Calculated properties

non-crystalline InGaZnO4 carrying 6.9 OH per nm² of surface, surface O atom (bonded to Mo of the adsorbate; 1.9 Å above the adsorbate-free surface's top heavy atom) beside reacted MoF6 (turned into F6MoO (with O from the slab, on In and Zn)), coverage 0.86 × 10¹⁴ cm⁻² | r²SCAN on r²SCAN+rVV10 geometries (remark: one small patch, and a learned potential made the glass; the surface is metastable, as it has a lower form; other products may be lower; less sure, as electrons probably drifted into a level that the hole pulls down) | O Bader charge (core-hole state, incl. hole charge): -0.46 e
the gas-phase reaction CoCp(CO)(NH3) → CoCp(CO) + NH3 | a collision-limit estimate on r²SCAN-D4//PBE0-D3(BJ) (remark: not checked against measurements; a ground state's spin is unsure) | log10 of the upper limit to the high-pressure-limit rate constant (s⁻¹) at 200 °C: 10.7 | log10 of the upper limit to the high-pressure-limit rate constant (s⁻¹) at 300 °C: 11.7 | log10 of the upper limit to the high-pressure-limit rate constant (s⁻¹) at 400 °C: 12.3
the intrinsic stacking fault on (111) in a random zinc-blende GaAs0.5P0.5 alloy, without segregation | PBEsol on r²SCAN geometries (remark: the same calculation in r2SCAN missed its lab check) | stacking fault energy: 40.8 mJ/m²
bond-breaking step IrF6* → IrF5* + F* on silicon-precovered iridium (111), 7.8 Si nm⁻², lateral cell area: 1.03 nm² | r²SCAN+rVV10//rev-vdW-DF2 (remark: the same calculation in rev-vdW-DF2 missed its lab check on clean surfaces' barriers; the surface itself rearranges; it binds differently on the clean surface; further bonds break past the saddle) | ΔE_TS relative to the clean surface (gas-phase reference for both): -2.37 eV